reaction MoO2(acac)2(g) + 2 SiH4(g) → Mo(s) + 2 Hacac(g) + 2 SiO(g) + 3 H2(g), Hacac: acetylacetone (enol), acac: acetylacetonate / ωB97M(2) with measured sublimation enthalpies (remark: the same calculation in ωB97M-V missed its lab check) / reaction enthalpy at 298 K: 2.47 eV
the reaction CHC* → C2* + H* on Si-terminated C54-TiSi2(111) / harmonic transition-state theory on rev-vdW-DF2 (remark: this method missed its lab check on barriers; the surface itself rearranges) / log10 k_f(200 °C) in s⁻¹: 1.2 / log10 k_f(300 °C) in s⁻¹: 3.3 / log10 k_f(400 °C) in s⁻¹: 4.8 / log10 of the site-normalized backward rate constant in s⁻¹ at unit coverages, 300 °C: 5.7
reaction cyclo[C(CH2CH3)(SiCl)CHCHCHCH]* → (EtCp)* + SiCl* on Ni/Si-terminated NiSi(010) (axes b < a < c) / RPBE//rev-vdW-DF2 (remark: not checked against measurements) / reaction energy with each species adsorbed separately: -0.61 eV
initially bare monoclinic HfO2(-111), after adsorbing 10.7 HBr per nm², 1.31 nm² cell / r2SCAN+rVV10 (remark: a rebuilt layer, which a real surface needn't reach) / vacuum level shift relative to the unmodified surface, referenced to the electrostatic potential deep in the slab: 1.30 eV
amorphous In-Zn oxide (In:Zn = 2:1), O atom (bonded to 4 In; 3.71 Å from the defect) at interstitial H (charge +1; as a hydroxyl; nearest metals In at 2.4 Å, In at 2.7 Å, In at 2.8 Å, In at 2.9 Å and In at 3.3 Å) / HSE06 on r2SCAN geometries (remark: such values missed their lab check; a learned potential made the glass) / ¹⁷O quadrupole coupling constant (C_Q): -3.03 MHz
otherwise H-terminated 4H-SiC(0001), reaction SiH2Cl2(g) → SiHCl2* + H* (dissociative adsorption) at two neighbouring top atoms (bare Si and bare Si), lateral cell area of 0.98 nm² / r2SCAN+rVV10 / new Si-Si bond length in the product: 2.46 Å / formed H-Si bond length in the final state (FS): 1.49 Å
a-SiO₂ (4.1 OH/nm²), reaction O-[C6H15Si]* + Ru(EtCp)2 → O-Ru(EtCp)* + [C6H15Si]EtCp (Ru(EtCp)2 = bis(ethylcyclopentadienyl)ruthenium) at a full inhibitor layer of butyl(dimethylamino)dimethylsilane (bound by SiMe2(nBu)(NMe2) + H* → SiC6H15* + C2H7N; 2.1 per nm²), less one molecule per cell,, slab cell with a surface area of 1.45 nm² / r2SCAN+rVV10 (remark: not checked against measurements; a higher saddle may lie on the way; from a constrained structure, not a true saddle; one patch of a glass that a learned potential made; the slab has a lower form) / energy of the transition state with respect to the separated reactants: 3.06 eV / activation barrier relative to the adsorbed state: 4.18 eV
N on O's site in amorphous In-Ga oxide (In:Ga = 1:5), at an O site originally bonded to Ga at 1.89 Å, Ga at 1.93 Å, Ga at 2.06 Å, Ga at 2.28 Å / HSE06 (relaxed in HSE06) (remark: a learned potential made the glass; not checked against measurements, and a related check on crystals missed; one site in one model; includes a lasting rearrangement of the glass) / effective correlation energy U_eff: 0.06 eV
monoclinic ZrO₂, space group P21/c, with Ti substituted on 6.25% of the cation sublattice, polar-phase (001) in-plane lattice, ε_∥ = -3%, this phase in its lowest-energy epitaxial orientation, single quasirandom Zr₃₀Ti₂O₆₄ supercell / r2SCAN+rVV10 / ECN of Ti: 5.8 / average bond length of Ti: 1.990 Å / ECN of Zr: 6.6 / average bond length of Zr: 2.113 Å / ECN of O: 3.3 / average bond length of O: 2.104 Å
tetragonal BaTiO3 (P4mm), Cu on Ti's site / DD-RSH-CAM (remark: the perfect host is probably unstable at 0 K; a further charge may be stable; this method missed its lab check) / q_max (stable charge states): 0.00 e
the gas-phase dissociative electron attachment e⁻ + CoOCl → CoCl⁻ + O / ωB97M-V//ωB97X-D3(BJ) (remark: not checked against measurements; unsure, as CCSD(T) disagrees) / thermochemical onset at 0 K: 2.50 eV
initially clean amorphous InGaZnO₄ after adsorption of 6.0 HF/nm², removal of one surface atom as ZnF2(g), A = 1.16 nm² per surface cell / r2SCAN+rVV10 (remark: not checked against measurements; a rebuilt layer, which a real surface needn't reach; an upper bound; one patch of a glass that a learned potential made) / removal energy at the easiest site found, with any ligands taken from the surface: 4.33 eV
a-InGaZnO (In:Ga:Zn = 1:1:4), O atom (bonded to 1 In and 3 Zn; 3.05 Å from the defect) at interstitial H (charge -1; as a hydroxyl; nearest metals In at 2.5 Å, Zn at 2.7 Å, Zn at 2.7 Å, Zn at 2.7 Å and Zn at 2.7 Å) / DFT-r2SCAN (remark: such values missed their lab check; a learned potential made the glass; metals trap two of the electrons, and in HSE06 such forms are almost never as stable as charge +1; includes a lasting rearrangement of the glass) / ¹⁷O quadrupole coupling constant (C_Q): 3.74 MHz / EFG asymmetry parameter η: 0.68
chlorine-on-oxygen substitutional defect in amorphous indium-gallium-zinc oxide (In:Ga:Zn molar ratio of 4:2:3), O site originally coordinated by three In atoms at 2.07, 2.10 and 2.17 Å / HISS (remark: a learned potential made the glass; not checked against measurements; one site in one model; the ion has left its site, so it's more like an interstitial near a neutral vacancy) / E_c − ε(1+/1−): -0.49 eV
[WO(C₂H₂O₃)(OH)₂(H₂O)] dissolved in water, distorted octahedral, singlet, ligand bound by 1 alcohol O and 1 carboxyl O; ligand, in any protonation state: glycolate / ωB97M-V/SMD//B3LYP-D4 with no outer waters / partial charge on W from IAO population analysis: 2.12 e / intrinsic atomic orbital charge on the glycolate ligand: -0.98 e / IAO group charge averaged over the hydroxide ligands: -0.33 e / IAO partial charge on the oxo oxygen: -0.61 e / sum of IAO atomic charges over the coordinated water molecule: 0.14 e / net atomic charge of the most positive H from IAO population analysis: 0.437 e
reaction Ir(Me-amd)* → Ir(CH3NC(CH2)NCH3)* + H* on Si-terminated IrSi(011) (axes b < a < c), Me-amd: N,N'-dimethylacetamidinate / r2SCAN+rVV10//rev-vdW-DF2 (remark: the same calculation in rev-vdW-DF2 missed its lab check) / activation energy from the adsorbed reactant: 1.33 eV
the reaction Ru(EtCp)(dmpd)* → Ru(dmpd)* + (EtCp)* on Ru(0001) precovered with 5.0 H per nm², 1.59 nm² cell, dmpd: 2,4-dimethylpentadienyl / harmonic transition-state theory on rev-vdW-DF2 (remark: this method missed its lab check on clean surfaces' barriers; the search may have missed a lower arrangement of the layer; DFT didn't follow the whole path; the saddle is mainly another motion than the bond's breaking; may be too fast, as any rise to the separated fragments isn't counted) / log10 k_f(200 °C) in s⁻¹: 2.9 / log10 k_f(300 °C) in s⁻¹: 4.7 / log10 k_f(400 °C) in s⁻¹: 6.0
amorphous Al2O3 with 7.2 OH per nm², Cl atom (in HCl, which has no bond to the surface; bonded to H) of reacted PCl3 (split into Cl2P (on O) and HCl (with H from the slab, with no bond to the surface)), coverage 0.90 per nm² / r2SCAN ΔSCF on r2SCAN+rVV10 geometries (remark: not checked against measurements; one small patch, and a learned potential made the glass; the surface is metastable, as it has a lower form; other products may be lower) / Cl 2p3/2 core-level shift with respect to P-bound Cl in gaseous PCl₃: -0.34 eV / initial-state part of BE(Cl 2p3/2) − BE(2p3/2 of P-bonded Cl in PCl₃ gas): -0.37 eV / Cl 2p3/2 BE shift due to final-state effects, referenced to Cl bound to P in PCl₃ vapor: 0.03 eV
C₂H₂ on Ni(111) / RPBE//rev-vdW-DF2 (remark: the same calculation in rev-vdW-DF2 missed its lab check) / ΔE_ads (negative for stable adsorption): -1.99 eV / formation energy relative to CH₄(g) and H₂(g): 2.55 eV
zinc-blende cadmium sulphide, substitutional Ge on the S site / r2SCAN with HSE06 band edges / ε(0/1−) − E_v: 1.68 eV / E_c − ε(0/1−): 0.42 eV
SiO* dissociation to O* and Si* on the Al-terminated θ-CuAl₂(001) surface / optB88-vdW//rev-vdW-DF2 (remark: not checked against measurements) / reaction energy with each species adsorbed separately: -1.24 eV
In₂O₃ in the amorphous phase, O atom (bonded to 4 In at 2.13 to 2.29 Å), defect-free, melt-quenched sample 4 / HSE06 on r2SCAN geometries (remark: such values missed their lab check; a learned potential made the glass) / ¹⁷O quadrupole coupling constant (C_Q): -2.34 MHz
In in place of one Ru atom 1.3 Å below the Al-terminated RuAl(100) surface / rev-vdW-DF2 (remark: this method missed its lab check on pure metals) / substitution energy E_sub with InH₃ gas minus 3/2 H₂ as the In reservoir and solid Ru as the Ru reservoir: 0.09 eV / segregation energy relative to the equivalent site 4.3 Å below the surface (negative if this site is favored): 1.08 eV
gas-phase DEA reaction NbCl₃ + e⁻ → NbCl₂ + Cl⁻ / ωB97M-V//ωB97X-D3(BJ) (remark: not checked against measurements) / thermochemical onset at 0 K: 0.73 eV
zinc-blende SiGe (F-43m), B on Ge's site next to a vacancy of Si, an ordered alloy, in its lowest form at each charge / DFT-HSE06 (remark: not checked against measurements) / hydrostatic strain-induced shift in formation energy for charge state q = 0 at ΔV/V = -1.5%: -198 meV / hydrostatic strain-induced shift in formation energy for charge state q = 0 at ΔV/V = +1.5%: 171 meV / change in defect formation energy at -2% biaxial strain in the (001) plane, most favorable orientation, charge state 0: -561 meV / change in defect formation energy at +2% biaxial strain in the (001) plane, most favorable orientation, charge state 0: 177 meV / change in defect formation energy at -1% strain under uniaxial stress along [110] for charge state 0, most favorable orientation: -210 meV / change in defect formation energy at +1% strain under uniaxial stress along [110] for charge state 0, most favorable orientation: 11 meV
aqueous cleavage of the Si-H bond of Si-H at a corner of a ten-atom cage cut from silicon and capped with H, as on a (111) face (a cluster model of silicon) by HF, 3 additional explicit water molecules, 1 M etchant, direct pathway without adduct formation / PBE0-D3(BJ)/SMD//B3LYP-D4 (remark: this method missed its lab check) / ΔG_RC relative to isolated reactants (T = 25 °C): 26.0 kJ mol⁻¹ / transition-state Gibbs energy with respect to the separated reactants at 25 °C (Si-F bond forming, Si-H bond breaking, 3 hydrogen transfers): 119.7 kJ mol⁻¹ / Gibbs free energy change from the separated reactants to the product complex at 25 °C: -9.4 kJ mol⁻¹
amorphous Al2O3 between Mo(110) electrodes with 6.2 more O per nm², Nb on Al's site (2.1 Å into the amorphous Al2O3 from the electrode's outer plane; nearest its centre are Nb at 0.0 Å, O at 2.0 Å and O at 2.0 Å) in a stack / PBEsol on r2SCAN geometries (remark: atoms' shifts narrowly missed their lab check; one small model of the interface; the stack has a lower, rebuilt form) / initial-state shift in the 2p binding energy of one aluminum atom caused by the defect centered 3.5 Å away: 0.01 eV / initial-state shift in the 1s binding energy of one oxygen atom caused by the defect centered 3.5 Å away: -0.28 eV / initial-state shift in the 2p binding energy of one aluminum atom caused by the defect centered 3.6 Å away: 0.02 eV
an isolated pair of neutral Co and Cu atoms, lowest electronic state found, head-on collision, by centre-of-mass energy / scalar-relativistic ωB97M-V (remark: not checked against measurements) / r_min(E = 1000 eV): 0.528 Å / r_min(E = 3000 eV): 0.3771 Å
gas-phase dissociative electron attachment e⁻ + Ru(EtCp) → Ru⁻ + EtCp / CCSD(T)//ωB97X-D3(BJ) (remark: not checked against measurements; some of this molecule's thresholds have a large triples correction; an atom's spin-orbit lowering may be too small) / thermochemical onset at 0 K: 2.40 eV
CH3CHCHC adsorbed on Co/Si-terminated CoSi(100) / rev-vdW-DF2 / d_min(C–Si), adsorbate C to surface Si: 1.84 Å / d_min(C–Co), adsorbate C to surface Co: 2.15 Å / d_max(C-C) within the adsorbate: 1.51 Å / longest carbon-hydrogen bond length in the adsorbate: 1.10 Å
HfAl (Cmcm, orthorhombic), off-center C on the Al site / RPBE + defect scattering theory (remark: not checked against measurements) / average residual resistivity per at.% over crystal directions, dilute limit: 45.8 μΩ cm per at.%
aqueous [GaCl4]⁻, tetrahedral, singlet / B3LYP-D4/C-PCM with no outer waters / Ga–Cl bond distance: 2.219 Å